Simulation summary

Q: What does r2SCAN give for BaPdPtTlIn(112) (P4/nmm)?
A: The E_vac − EF is 3.49 eV.

Task: estimate the r2SCAN result for Hf2In(11-20) (P6_3/mmc).
Answer: surface energy per unit area 1.61 J m⁻²

Task: estimate the the study of a defect in HSE06 (with r2SCAN's lattice and size correction) result for a Ta-on-Si substitution (Ta(Si)) in Cu2BeSiTe4 (I-4).
Answer: EC − ED for Ta (HSE06) 0.98 eV, EA − E_VBM of the defect (HSE06) 1.10 eV and ionisation energy of the defect's deepest level with respect to the nearer band edge (HSE06) 0.48 eV

Q: What does r2SCAN+rVV10 give for half-Heusler ScRhTe?
A: The incompressibility is 125 GPa.

Task: estimate the r2SCAN+rVV10 result for arsenic triselenide(101) (C2/m).
Answer: surface energy per unit area 0.25 J m⁻²

Task: estimate the r2SCAN result for a neutral missing Co atom (V(Co)) in W4CoIr3 (Pmm2) (Co-rich chemical potentials).
Answer: ΔEf 2.53 eV

Task: estimate the r2SCAN result for Hf3Nb3Mo3C8 (P31m).
Answer: average volume per atom 11.8 A^3/atom

Task: estimate the r2SCAN result for Na18Mg18RhSnBi16(001) (P4mm) (remark: on the first side of (001), next to Rh).
Answer: r2SCAN E_act for surface dissociation of CH4 (gas-phase initial state) 0.64 eV, DFT-r2SCAN reaction barrier for CH4 dissociation from the adsorbed molecular precursor 0.76 eV and r2SCAN transition-state energy for CH4 dissociation 0.64 eV

Task: estimate the the study of a defect (r2SCAN, along one configuration coordinate) result for a Li-on-Zn substitution (Li(Zn)) in CuZn10Ga3Al4V6N24 (P1).
Answer: room-temperature linewidth of the acceptor emission band 0.30 eV and Huang–Rhys parameter S of the defect center 3.3

Q: What does r2SCAN+U give for NiTi2O5 (Cmcm)?
A: The magnetization M is 0.00 Bohr magnetons per atom.

Task: estimate the r2SCAN+U result for CuCo2O4H (R-3m).
Answer: formation energy from the elements -1.12 eV per atom

Task: estimate the r2SCAN result for ZrCrSi(111) (P4/nmm).
Answer: E_vac − EF 4.40 eV

Task: estimate the PBEsol result for ScRh5Al7(121) (Imm2).
Answer: surface energy per unit area 1.72 J m⁻²

Task: estimate the r2SCAN result for Zr4C2ON(01-18) (R-3m).
Answer: surface energy per unit area 1.62 J m⁻²

Q: What does r2SCAN give for Mg2CdS3 (P-3m1)?
A: The computed VBM–CBM gap is 2.18 eV.

Task: estimate the r2SCAN+rVV10 result for Pd29Se4 (P4mm).
Answer: formation energy from the elements -0.07 eV per atom